Calculations on rhombohedral NiPtCoSi3 [#160] with DFT-PBEsol yield a near-Fermi-level density of states (DOS, window half-width ≈ 0.4 eV) of 0.485 states/eV per atom.
With N12-SX, we obtain for NaGaCl4 [P212121] a calculated largest gap near EF of 6.007 eV and a calculated energy separation between the highest filled and lowest empty states of 6.007 eV.
Calculations on the (11-20) face of trigonal HgSbAs [#156] (4.0 Å slab) with DFT-r2SCAN yield a VBM depth below vacuum of 4.70 eV.
Calculations on orthorhombic Ga2InBP4 [#38] with r2SCAN0 yield a calculated bandgap of 1.92 eV.
Calculations on a neutral Te-on-Ga antisite defect (Te_Ga) (site 4 of 4) in trigonal ordered GaTe0.25S0.75 [#156] (32 atoms per supercell) with DSH yield a total spin magnetic moment of the cell of 1 μB and a maximum spin magnetic moment on a single atom of 0.232 μB.
Calculations on a (001)-oriented slab of IrNb (≈10 Å thick, Nb → Ta substitution at the outermost Nb sites) with rMS-RPBEl yield a near-Fermi-level density of states (DOS, window half-width ≈ 0.2 eV) of 0.747 states/eV per atom.
Calculations on a Pd atom occupying a Co lattice site (Pd_Co) (site 2 of 4) in trigonal InCo8Zr3 [#156] (site fraction 1/24) with DFT-r2SCAN yield a lattice constant a of 4.886 Å, a c lattice constant of 8.178 Å, a doped-site bond distance d_avg, averaged over the 6 nearest neighbours of 2.581 Å and a relative change in mean atomic volume of 1.073 %.
Calculations on monoclinic CeBaI4 [#15] with DFT-r2SCAN yield a near-Fermi-level density of states (DOS, window half-width ≈ 0.4 eV) of 0.423 states/eV per atom, a spin polarization around the Fermi energy of 74.34 % and a maximum spin magnetic moment on a single atom of 1.619 μB.
Calculations on the (100) face of tetragonal AlZn2AgSe4 [#121] (11.5 Å slab) with HISS yield an electron affinity (EA) of 4.38 eV.
Calculations on the (111) face of cubic ReTl2Cl6 [#225] (16.9 Å slab) with HISS (remark: not the ground state) yield a net magnetic moment μ of 0.33 μB per atom.
Calculations on rhombohedral Ni4SrO8 [#166] with vdW-DF2 yield a near-Fermi-level density of states (DOS, window half-width ≈ 0.4 eV) of 0.621 states/eV per atom, a spin polarization around the Fermi energy of 51.38 % and a maximum spin magnetic moment on a single atom of 0.934 μB.
Calculations on the (001) face of monoclinic Ti2Zr2C3 [#12] (5.3 Å slab) with DFT-r2SCAN yield a near-Fermi-level density of states (DOS, window half-width ≈ 0.2 eV) of 0.876 states/eV per atom.
Calculations on the (100) surface of SrPd2GaSi [P4/nmm] (6.4 Å film) with HSE03 yield a work function of 3.46 eV.
With DFT-HSE06, we obtain for the (100) surface of SrAc2S2H4 [I4/mmm] (6.2 Å film) a film thickness measured between the outermost atomic centers of 5.290 Å and a shortest interatomic contact of 2.424 Å.
Calculations on an Al atom occupying a Zn lattice site (Al_Zn) (site 1 of 3) in tetragonal Zn4PdCa2Si3 [#115] (site fraction 1/12) with DFT-r2SCAN yield a lattice constant a of 4.079 Å, a c lattice constant of 10.71 Å, a doped-site bond distance d_avg, averaged over the 4 nearest neighbours of 2.518 Å and a relative change in mean atomic volume of 0.508 %.
With vdW-DF-cx, we obtain for the (11-20) face of rhombohedral AlZr2C [#166] (9.9 Å slab) a work function of 3.21 eV.